Computed values

Calculations on adsorbed atomic N on the (111) surface of Ir [Fm-3m] (unreconstructed, with the B step (close-packed, with a triangular microfacet), on the vicinal (332) surface with terraces 12.5 Å wide, one N per 8.1 Å of step, with N in the terrace's middle, in an fcc hollow, bonded to 3 Ir of the terrace) with GGA-PBEsol yield a height h above the ideal (unrelaxed) terrace of 1.19 angstrom and a shortest N-Ir interatomic distance of 1.96 angstrom.